With r²SCAN+rVV10, we obtain for triclinic intermetallic Mg2SnBi (space group P1, triclinic) a worst-axis ρ_0λ of 458 ×10⁻¹⁶ Ω m².